Calculated properties

LaYTaNbO8 (space group C2, #5) by PBE (remark: doubtful: it includes the strain energy of another functional's geometry) -> formation energy per atom -3.19 eV atom⁻¹
MoSeTe (space group Pm, #6), isolated sheet, 1 ML by rSCAN (remark: doubtful: it includes the strain energy of another functional's geometry) -> formation energy per atom -0.52 eV atom⁻¹